| Crystal | Case | Functional | Share of the heat-carrying phonons' scattering that is by four-phonon collisions at 300 K by the Boltzmann equation in r2SCAN+U, with one element's mass changed [%] | Free path beyond which half of the heat is carried at 300 K by the Boltzmann equation in r2SCAN+U, with one element's mass changed [nm] | Lattice thermal conductivity along a at 300 K by the Boltzmann equation in r2SCAN+U, with one element's mass changed [W/(m K)] | Lattice thermal conductivity along b at 300 K by the Boltzmann equation in r2SCAN+U, with one element's mass changed [W/(m K)] | Lattice thermal conductivity along c at 300 K by the Boltzmann equation in r2SCAN+U, with one element's mass changed [W/(m K)] |
|---|---|---|---|---|---|---|---|
| alpha-MgSO₄ | temperature: 300, mass of: Mg, mass: 58.7 | Boltzmann equation in r2SCAN+U+rVV10, with Mg's mass set to 58.7 | 6.9 | 22.7 | 10.50 | 6.76 | 6.95 |